Computed values

a-In–Ga–Zn–O with cation ratio In:Ga:Zn = 1:4:1, Ga atom (bonded to 4 O; 3.95 Å from the defect) at interstitial H (charge -1; as a hydroxyl; nearest metals Zn at 2.3 Å, Ga at 2.3 Å, In at 2.5 Å, Ga at 2.8 Å and Ga at 3.0 Å)
functional: r²SCAN
remark: not checked against measurements; a learned potential made the glass; metals trap two of the electrons, and in HSE06 such forms are almost never as stable as charge +1; without the cell's charged background, about 0.2 eV higher per unit of positive charge; with the core hole its sign may differ
initial-state Ga 1s binding-energy shift (relative to its element's mean in the defect-free film): -0.07 eV
initial-state Ga 1s binding-energy shift (relative to the same atom without the defect): 0.02 eV

a-In–Ga–Zn–O with cation ratio In:Ga:Zn = 2:1:2, Ga atom (with a share of the trapped electrons; neighbours O at 1.85, 1.85 and 1.91 Å; nearest metal Zn at 2.72 Å; 1.6 Å from the defect) at an O vacancy (charge 0; the missing O was bonded to 1 In, 1 Ga and 1 Zn; nearest metals Ga at 1.6 Å, In at 1.6 Å, Zn at 2.0 Å, In at 3.3 Å and Zn at 3.4 Å)
functional: r²SCAN
remark: not checked against measurements; a learned potential made the glass; with the core hole its sign may differ
initial-state Ga 1s binding-energy shift (relative to its element's mean in the defect-free film): 0.40 eV
initial-state Ga 1s binding-energy shift (relative to the same atom without the defect): 0.34 eV